Relaxed structures from a DFT study of a free-standing 1.27 nm diameter [001] nanowire of TiAl (P4/mmm); indices of the four-atom cell, 32 atoms per repeat

They can include metastable forms, forms that only their symmetry keeps from distorting, and reference structures, such as a clean host or a free molecule. Many lattices were held, and may come from another functional.

A wire (16 Al and 16 Ti atoms), relaxed in PBEsol:
32
Lattice="4.0631 0 0 0 22.6 0 0 -11.3 19.5722" pbc="T F F"
Ti 2.032 4.23 4.461
Ti 2.032 7.07 4.461
Al 0 5.65 5.565
Al 0 2.887 5.658
Al 0 8.413 5.658
Ti 2.032 1.58 6.999
Ti 2.032 9.72 6.998
Ti 2.032 4.299 7.066
Ti 2.032 7.001 7.066
Al 0 0.246 8.38
Al 0 2.893 8.398
Al 0 5.65 8.422
Al 0 8.408 8.398
Al 0 11.054 8.38
Ti 2.032 1.487 9.786
Ti 2.032 4.289 9.786
Ti 2.032 7.011 9.786
Ti 2.032 9.813 9.786
Al 0 0.246 11.192
Al 0 2.893 11.175
Al 0 5.65 11.15
Al 0 8.407 11.175
Al 0 11.054 11.192
Ti 2.032 4.299 12.506
Ti 2.032 7.001 12.506
Ti 2.032 1.58 12.574
Ti 2.032 9.72 12.574
Al 0 2.887 13.914
Al 0 8.413 13.914
Al 0 5.65 14.007
Ti 2.032 4.23 15.111
Ti 2.032 7.071 15.111

A wire (16 Al and 16 Ti atoms), relaxed in r2SCAN:
32
Lattice="4.0631 0 0 0 22.6 0 0 -11.3 19.5722" pbc="T F F"
Ti 2.032 4.206 4.409
Ti 2.032 7.094 4.409
Al 0 5.65 5.533
Al 0 2.87 5.643
Al 0 8.43 5.643
Ti 2.032 1.524 6.964
Ti 2.032 4.284 7.039
Ti 2.032 7.016 7.039
Ti 2.032 9.776 6.964
Al 0 0.229 8.372
Al 0 2.871 8.384
Al 0 5.65 8.407
Al 0 8.429 8.384
Al 0 11.071 8.372
Ti 2.032 1.468 9.786
Ti 2.032 4.287 9.786
Ti 2.032 7.014 9.786
Ti 2.032 9.832 9.786
Al 0 0.229 11.201
Al 0 2.871 11.188
Al 0 5.65 11.166
Al 0 8.429 11.188
Al 0 11.071 11.201
Ti 2.032 4.284 12.533
Ti 2.032 7.016 12.533
Ti 2.032 1.524 12.608
Ti 2.032 9.776 12.608
Al 0 2.87 13.93
Al 0 8.43 13.929
Al 0 5.65 14.039
Ti 2.032 4.206 15.164
Ti 2.032 7.094 15.163

A wire (16 Al and 16 Ti atoms, net moment 10.4 μB), relaxed in r2SCAN:
32
Lattice="4.0631 0 0 0 22.6 0 0 -11.3 19.5722" pbc="T F F"
Ti 2.032 4.236 4.419
Ti 2.032 7.063 4.418
Al 0 2.814 5.624
Al 0 5.65 5.6
Al 0 8.486 5.624
Ti 2.032 1.49 6.97
Ti 2.032 4.256 7.011
Ti 2.032 7.044 7.01
Ti 2.032 9.81 6.97
Al 0 0.185 8.351
Al 0 2.851 8.378
Al 0 5.65 8.397
Al 0 8.449 8.378
Al 0 11.114 8.351
Ti 2.032 1.406 9.786
Ti 2.032 4.254 9.786
Ti 2.032 7.046 9.786
Ti 2.032 9.894 9.786
Al 0 0.186 11.221
Al 0 2.851 11.195
Al 0 5.65 11.175
Al 0 8.449 11.195
Al 0 11.115 11.221
Ti 2.032 1.49 12.603
Ti 2.032 4.256 12.562
Ti 2.032 7.044 12.561
Ti 2.032 9.81 12.603
Al 0 2.814 13.948
Al 0 8.486 13.948
Al 0 5.65 13.972
Ti 2.032 4.237 15.154
Ti 2.032 7.064 15.153
